DFT results

Q: What does DD-r2SCANH+SOC give for monoclinic Mo2HfO8 (#15) (biaxial ε_∥ = -1%, (001) plane)?
A: The calculated minimum direct band gap is 5.404 eV.

Task: estimate the PET-OMat-S (machine-learned potential) result for Sr3Ag2Cu2P4 (P-3m1).
Answer: lowest q = 0 optical phonon frequency ν_opt (minus sign if imaginary) 36.32 1/cm